Calculated properties

Ag2GaBS4 (I-4) was studied in r²SCAN, where its hydrogenic donor binding energy equals 36.1 meV, its effective Bohr radius of a hydrogenic donor equals 21.3 Å and its static dielectric constant for point-charge screening equals 9.4.

La4Ru2I (R-3m) was studied in r²SCAN+rVV10, where its interlayer slip barrier per unit area equals 5.87 meV/Å² and its interlayer sliding barrier (at the harder gap if there are two) equals 5.87 meV/Å².

LaZnGa3 (I4mm) was studied in r²SCAN, where its rigidity modulus equals 38 GPa and its tensile modulus equals 98 GPa.

kesterite copper magnesium tin sulfide was studied in r²SCAN, where its crystal density equals 4.02 g/cm^3, its formation energy with respect to competing phases equals 20 meV/atom and its E_coh per atom equals 3.79 eV per atom.

a ZrGaGe(010) slab (Cmcm) was studied in RPBE, where its E_ad of O using RPBE equals -0.095 eV.

Sr3InAs3 (Cmce) was studied in r²SCAN, where its V/N equals 30.7 Å3/atom.

Within r²SCAN, hafnium zirconate (P2_1/c) is found to have a total magnetic moment per atom of 0.00 μB/atom.

a LaNi4B(10-11) slab (P6/mmm) (NM calculation) was studied in r²SCAN+rVV10, where its surface energy σ equals 2.04 J m⁻².